Simulation summary

compound, space group, system, functional, remark, result
ordered In0.5Ga0.5NbO4, No. 3, -, DFT-PBEsol, -, static dielectric constant 24.4
Mg3NiO4, Cmmm, -, DFT-HSE06, -, bulk modulus 178 GPa
FeCu4S4, No. 121, -, DFT-r2SCAN, -, lattice constant a 5.332 Å; lattice constant c 10.53 Å; density 4.864 g/cm³; mean distance to the nearest neighbour 2.289 Å; mean distance from S to its 5 nearest neighbours 2.296 Å
Cu2HgSiSe2Te2, No. 42, "In incorporated on the Hg sublattice, substitution level 1/4", DFT-PBEsol, -, density of states within about 0.4 eV of the Fermi level 0.109 states/eV per atom
AuSb2F12, No. 2, "neutral vacancy on the F sublattice (site 2 of 6), 30-atom simulation cell, with respect to the elemental phases", HSE06+D3(BJ), doubtful: it includes the strain energy of another functional's geometry, formation energy 2.23 eV
La2Fe2Al2C, No. 12, -, r²SCAN+rVV10, -, volume 18.7 Å³/atom
RbBeF3(001) surface, No. 19, slab thickness = 12.5 Å, DFT-HSE06, -, mean distance to the nearest neighbour 1.784 Å; distance between the film's outermost nuclei 10.24 Å; shortest distance between two atoms 1.500 Å
Ba2Pt2Au2BiAsSb2, No. 6, -, DFT-PBEsol, -, density of states within about 0.4 eV of the Fermi level 0.342 states/eV per atom; energy of mixing from BaPtAuBiSb and BaPtAuAsSb in the P21/m structure 8.791 meV/atom
chalcopyrite zinc silicon phosphide, -, "Pb incorporated on the Si sublattice, substitution level 1/8", PBEsol+D3, doubtful: it includes the strain energy of another functional's geometry, substitution energy 1.77 eV
Ca2YAgSe4, No. 10, -, SCAN, -, computed band gap 1.11 eV
Ru2PtCuAl2, No. 65, "neutral vacancy on the Al sublattice, 24-atom simulation cell, with respect to the elemental phases", DFT-PBEsol, -, formation energy 4.11 eV
Ba2TiSe4, No. 11, "neutral O in an interstitial position, supercell of 28 atoms", HSEsol, -, computed widest gap near the Fermi level 2.727 eV; computed gap between filled and empty levels 2.727 eV
Ga6P4SbAs, No. 21, -, DFT-HSE06, -, computed widest gap near the Fermi level 1.521 eV; computed gap between filled and empty levels 1.521 eV
HfTa3WC5(110) surface, No. 107, slab thickness = 8.9 Å, r²SCAN+SOC, doubtful: it includes the strain energy of another functional's geometry, surface energy 1.49 J/m2
ordered Zr0.5Ti0.5Ni2Si6, No. 12, -, mBEEF, doubtful: it includes the strain energy of another functional's geometry, formation energy -0.19 eV/atom
ordered MgS0.2Te0.6Se0.2, No. 8, -, DFT-HSE06, -, computed band gap 2.75 eV
ZrP2O6F2, -, "neutral vacancy on the O sublattice in a sheet, supercell of 33 atoms", DFT-r2SCAN, doubtful, electron affinity 3.64 eV
Cr5Al, P4/mmm, "(110) surface, 4.1 Å film", DFT-PBEsol, -, surface energy 2.85 J/m2
TiCu2, P63/mmc, "Zn substituting for Cu (site 1 of 2), 1 in 24", DFT-PBEsol, -, substitution energy -0.29 eV
Pt3Bi2Se2, No. 199, "Te incorporated on the Se sublattice, substitution level 1/8", DFT-PBEsol, -, substitution energy 0.12 eV
V3W3Cr2, -, "(010) film, about 8 Å thick ({110} on the underlying tetragonal axes), with Ta for the outermost V", DFT-HSE06, doubtful, density of states within about 0.2 eV of the Fermi level 0.588 states/eV per atom
Fe2AlSi, P4/mmm, -, MACE-MPA-0 (machine-learned potential), -, lowest optical phonon at the zone centre (negative if imaginary) 191.7 cm⁻¹
Ba3PbSn2O9, No. 164, "neutral vacancy on the Sn sublattice, 30-atom simulation cell, with respect to the elemental phases", MACE-MPA-0 (machine-learned potential), -, formation energy 9.66 eV
TiBiAl2O6, No. 146, "neutral Li in an interstitial position, supercell of 40 atoms", r²SCAN+D3(BJ), "doubtful: the run may have ended in a false, metastable or unconverged electronic or spin state", density of states within about 0.4 eV of the Fermi level 0.191 states/eV per atom
FePt2Ni, No. 12, -, DFT-r2SCAN, -, volume 13.5 Å³/atom
AuSnAs, No. 5, -, PBEsol+D3(BJ)+SOC, doubtful: it includes the strain energy of another functional's geometry, formation energy -0.01 eV/atom
Cu2ZnSnS4, I-4, -, rev-vdW-DF2, doubtful, computed widest gap near the Fermi level 0.311 eV
TaNb2Mo3(100) surface, No. 35, slab thickness = 9.6 Å, DFT-PBEsol, -, work function 3.89 eV
vanadium tetraphosphide, No. 12, -, MACE-MPA-0 (machine-learned potential), -, formation energy -0.39 eV/atom
BaCaSb(100) surface, No. 129, slab thickness = 4.9 Å, r²SCAN+D3(BJ)+SOC, -, density of states within about 0.2 eV of the Fermi level 1.402 states/eV per atom
full-Heusler FeCo2Ga, -, "Sb incorporated on the Co sublattice, substitution level 1/16", r²SCAN+rVV10, -, substitution energy 2.82 eV
Sc2GeS, No. 166, -, PET-OMat-S (machine-learned potential), -, shear modulus (Hill average) 38.03 GPa; Young's modulus (Hill average) 98.14 GPa; elastic constant C11 111.2 GPa; elastic constant C12 55.46 GPa; elastic constant C13 59.56 GPa; elastic constant C33 134.1 GPa